DFT results

free-standing (110) film of 3 cation layers cut from zinc blende (F-43m) GaN, indexed on a 4.5 × 4.5 × 4.5 Å cell, bare by r²SCAN+rVV10 (remark: not checked against measurements) => σ_surf along the 3.18 Å cell vector (tension-positive convention) -0.65 N/m, diagonal component of the surface stress tensor perpendicular to the 3.18 Å lattice vector (tension taken as positive) 0.76 N/m, shear surface stress abs(f_12) (axis 1 along the 3.18 Å lattice vector) 0.00 N/m